{"compound": "MgZnSnSe4", "space_group": "I-4", "system": "+2.25% shear strain between [001] and [100]", "method": "PBEsol", "electron effective mass [electron masses]": 0.16}